DFT results

Mg2Rh6C (space group Fm-3m), Ge substituting for C, 1 in 4 by r²SCAN-L (remark: doubtful: it includes the strain energy of another functional's geometry) → energy of substitution 1.65 eV